Calculated properties

| formula | symmetry | theory | remark | ρ_calc [g cm⁻³] | measured |
|---|---|---|---|---|---|
| TlVO3 | Pbcm, orthorhombic | DFT-r2SCAN | elastically unstable | 6.05 | density = 6.09 g/cm³ (290 K) |
| Y2Co3Si5 | Ibam, orthorhombic | DFT-r2SCAN | - | 5.60 | - |
| Bi12ZnO20 sillenite | - | DFT-r2SCAN | - | 9.35 | - |
| Sr2Au3SnGe4 | P-4m2 | DFT-r2SCAN | - | 8.68 | - |
| BaAu2BiSb | P4/nmm, tetragonal | r²SCAN+rVV10 | - | 10.5 | - |
| Cu2GeF8 | C2/m | r²SCAN+rVV10 | - | 4.56 | - |
| Sr4Ru3O12 | Pmn2_1, orthorhombic | DFT-r2SCAN | - | 5.79 | - |
| Zn7Ga4Al | P-3m1, trigonal | DFT-r2SCAN | - | 6.81 | - |